Calculated properties

Within G0W0 with spin-orbit coupling, Ti3SnO8 [P2] is found to have a computed band gap of 4.2 eV.